First-principles data

rhombohedral aluminum fluoride, As_Al center by DFT (r2SCAN) -> number of unpaired spins in charge state +2 0.0, number of unpaired spins in charge state 0 0.0, number of unpaired spins in charge state -1 1, number of unpaired spins in charge state -2 0.0, number of unpaired spins in charge state -3 1, m_loc(As), q = -1, PAW-sphere projection 0.48 μB
reaction IrCl(CO)3(g) + 1/6 B2H6(g) → Ir(s) + 1/3 BCl3(g) + 3 CO(g) + 1/2 H2(g) by ωB97M(2) with measured sublimation enthalpies (remark: the same calculation in ωB97M-V missed its lab check) -> ΔH_298K for the reaction 1.33 eV
CHCHCO* + O* -> CCHCO* + OH* on Rh (111) by r²SCAN+rVV10//rev-vdW-DF2 (remark: not checked against measurements; the slab's lower magnetic state isn't used) -> reaction energy for separately adsorbed reactants and products 0.20 eV
the aqueous cleavage of the Si-O bond of Si(OSiH3)F2-OSiH3 (a cluster model of SiO2) by water (helped by NH4⁺), 3 further explicit waters, etchant at 1 mol/L, associative path by ωB97M-V/C-PCM//B3LYP-D4 (remark: this method missed its lab check) -> free energy of the pre-reaction complex with respect to the isolated reactants at 25 °C 39.4 kJ/mol, ΔG_TS1 relative to the sum of the isolated reactants (Si–O bond making, T = 25 °C) 53.6 kJ/mol, Gibbs free energy of the first intermediate (adduct) relative to the separated reactants at 25 °C 52.5 kJ/mol, ΔG of TS2 vs. separated reactants (H transfer, 25 °C) 59.0 kJ/mol, G(INT2, adduct) − G(separated reactants) at 25 °C 58.4 kJ/mol, Gibbs free energy change for forming the third intermediate (adduct) from the isolated reactants at 25 °C 59.5 kJ/mol
decomposition of Mo(PF3)2* to Mo(PF3)* + PF3* on the Si-terminated (10-11) facet of hexagonal-phase MoSi2 by RPBE//rev-vdW-DF2 (remark: only an estimate, as no saddle converged) -> forward activation barrier from the adsorbed reactant 1.36 eV
amorphous In-Zn oxide (In:Zn = 1:3), Zn atom (bonded to 4 O; 2.86 Å from the defect) at interstitial H (charge +1; as a hydroxyl; nearest metals Zn at 2.4 Å, Zn at 2.4 Å, Zn at 2.5 Å, Zn at 2.9 Å and Zn at 2.9 Å) by HSE06 on r²SCAN geometries (remark: such values missed their lab check; a learned potential made the glass; the sign means little, as η is near 1) -> ⁶⁷Zn NQCC (C_Q) -22.7 MHz
1L-SnSe in the SnS-type phase, +4% uniaxial armchair strain, no in-plane Poisson relaxation, optimization started from the polar phase by r²SCAN+rVV10 (remark: not checked against measurements) -> minimum Sn–Se distance for 5-fold coordinated Sn 2.70 Å, longest Sn–Se bond length (5-fold coordinated Sn) 3.50 Å
the gas-phase dissociative electron attachment e⁻ + LaMe → La + CH3⁻ by B2GP-PLYP-D3(BJ)//ωB97X-D3(BJ) (remark: not checked against measurements; spin-contaminated; an atom's spin-orbit lowering may be too small) -> Eth (thermochemical, 0 K) 2.71 eV
an isolated pair of neutral Sr and Os atoms, lowest electronic state found, relative to the separate atoms by scalar-relativistic PBE0 (remark: not checked against measurements; lacks spin-orbit coupling, which matters here) -> pair interaction energy at an interatomic distance of 1.1 Å 139.8 eV, pair interaction energy at an interatomic distance of 1.2 Å 86.87 eV, pair interaction energy at an interatomic distance of 1.3 Å 53.79 eV, pair interaction energy at an interatomic distance of 1.4 Å 32.86 eV, pair interaction energy at an interatomic distance of 1.5 Å 19.61 eV, pair interaction energy at an interatomic distance of 1.6 Å 11.36 eV
bare Cu(111), reaction [C6H13S]* + Ru(EtCp)2 → EtCp* + [C6H13S]Ru(EtCp) (Ru(EtCp)2 = bis(ethylcyclopentadienyl)ruthenium) at a full inhibitor layer of hexanethiol (bound by HexSH → C6H13S* + ½ H2; 6.1 per nm²), less one molecule per cell,, 1.48 nm² cell, gas at 10 Pa by transition-state theory on r²SCAN+rVV10 (remark: not checked against measurements; a lower path may exist; an inhibitor lifts off the surface, over an unknown barrier; from a constrained structure, not a true saddle; with estimated vibrations) -> log10 of the pre-exponential factor for the reaction from the adsorbed state in s⁻¹ at 250 °C 13.9, log10 of the first-order rate constant for reaction of the adsorbed species, in s⁻¹, at 250 °C -43.6
interstitial O in amorphous In-Ga-Zn-O with an In:Ga:Zn atomic ratio of 3:1:2, site relaxing to a peroxide at q = 0, first O: d(O–Zn) = 2.16 Å, d(O–In) = 2.21, 2.40 Å, second O: d(O–In) = 2.12, 2.25 Å, EF = E_CBM, μ_O = ½E(O2) by DD-PBE0 (remark: a learned potential made the glass; not checked against measurements, and a related check on crystals missed; one site in one model; includes a lasting rearrangement of the glass) -> defect formation energy E^f[X^q] for q = -2 -1.80 eV
amorphous HfO2 and amorphous SiO2 between TiN(001) electrodes with 1.7 more O per nm², added Al atom (bonded to 5 O at 1.83 to 2.06 Å; 2.4 Å into the amorphous HfO2 from the electrode's outer plane) at Al on Hf's site (2.4 Å into the amorphous HfO2 from the electrode's outer plane) in a stack by DFT (r2SCAN) (remark: one small model of the interface; includes a wider rearrangement of the stack) -> Bader partial charge q of aluminum (ground state) 2.58 e, number of extra electrons on the core-ionised atom in bands within approximately 1 eV of the Fermi level 0.03